{"formula": "Sr-Ag-Sn compound SrAgSn3", "sg": "I4mm, tetragonal", "xc": "r2SCAN", "principal EFG component Vzz at the Sr site [×10²¹ V/m²]": 0.63, "η of the EFG at Sr": 0.00, "magnitude of the Sr quadrupole coupling constant [MHz]": 4.66, "highest nuclear quadrupole resonance frequency of strontium [MHz]": 0.777, "principal EFG component Vzz at the Ag site [×10²¹ V/m²]": -2.25, "η of the EFG at Ag": 0.00}
{"formula": "Rh2Y6Te3S", "sg": "C2/m, monoclinic", "xc": "r²SCAN+rVV10", "DOS at EF [per eV per atom]": 0.52}
{"formula": "Mn3Pd12Zn", "sg": "P4/mmm", "xc": "r2SCAN", "largest local spin moment inside an integration sphere [μ_B]": 4.19}
{"formula": "RuCeAsH", "sg": "P4/nmm, tetragonal", "xc": "HSE06", "computed bandgap [eV]": 0.00}
{"formula": "AuTiF6", "sg": "P-1", "xc": "r²SCAN+U+rVV10", "Au 5d electron count per atom (filled states)": 9.1, "centre of gravity of the occupied Au 5d states with respect to the top of the valence band [eV]": -1.98, "Ti 3d electron count per atom (filled states)": 1.7, "centre of gravity of the occupied Ti 3d states with respect to the top of the valence band [eV]": -4.60, "F 2p electron count per atom (filled states)": 5.5, "centre of gravity of the occupied F 2p states with respect to the top of the valence band [eV]": -3.76}
{"formula": "Y-Sc-Ag compound Y2ScAg6", "sg": "C2/m, monoclinic", "xc": "r2SCAN", "E_f [eV per atom]": -0.23}
{"formula": "SrMgAu2Zn", "sg": "I-4m2", "xc": "r2SCAN", "Sr 4d contribution to N(EF) in states per eV per Sr atom": 0.72, "Au 5d contribution to N(EF) in states per eV per Au atom": 0.050, "Zn 3d contribution to N(EF) in states per eV per Zn atom": 0.004}
{"formula": "Na8Cu5O10", "sg": "Cm", "xc": "r2SCAN", "splitting between the top valence band and the next same-spin band [eV]": 0.00}
{"formula": "La-Ni-Zn compound La4Ni2Zn3", "sg": "P2/m, monoclinic", "xc": "r2SCAN", "real part of the dielectric constant at a wavelength of 633 nm": -4.7, "absorptive part ε2 of the complex permittivity for 633 nm light": 20}
{"formula": "Sr-Pd-In compound Sr4Pd2In3", "sg": "C2/m, monoclinic", "xc": "r2SCAN", "compression modulus [GPa]": 33}
{"formula": "YNb3(PO4)6", "sg": "R3", "xc": "r2SCAN", "electron effective mass for density of states calculations [m0]": 10, "effective density of states in the conduction band at room temperature [cm⁻³]": 8.5e+20, "CB1–CB2 separation [eV]": 0.00, "hole effective mass mp* [m0]": 13, "effective hole mass for density of states calculations [m0]": 17, "valence band effective density of states Nv at room temperature [cm⁻³]": 1.8e+21}
{"formula": "Au3Cd", "sg": "Pm-3m", "xc": "r2SCAN", "Au 5d electron count per atom (filled states)": 9.8, "occupied Au 5d band centre relative to EF [eV]": -4.60, "Cd 4d electron count per atom (filled states)": 10, "occupied Cd 4d band centre relative to EF [eV]": -9.50}
{"formula": "Ti-Fe-Rh compound Ti4FeRh", "sg": "P4/mmm, tetragonal", "xc": "r2SCAN", "remark": "metallic, and in good metals electrons carry most of the heat", "K/μ": 1.70, "longitudinal sound velocity [km/s]": 5.92, "transverse speed of sound [km/s]": 3.40, "Debye velocity [km/s]": 3.78, "Debye temperature TD [K]": 459, "κ_min [W/mK]": 1.2}
{"formula": "AgTe2O6", "sg": "P-31m, trigonal", "xc": "r2SCAN", "plasma frequency [eV]": 2.38, "vF,rms [×10⁵ m/s]": 4.37, "product of electrical resistivity ρ and carrier mean free path λ [×10⁻¹⁶ Ω m²]": 38.3, "minimum plasma frequency [eV]": 1.02, "ωp,max [eV]": 2.82, "ρλ along the most favorable axis [×10⁻¹⁶ Ω m²]": 27.2}
{"formula": "Ni-In-Bi compound NiInBi", "sg": "F-43m, cubic", "xc": "HSE06", "computed bandgap [eV]": 0.00}
{"formula": "NiAs-type MgSe", "xc": "r2SCAN", "electron effective mass in the ab plane [m0]": 0.44, "me*[001] [m0]": 0.29}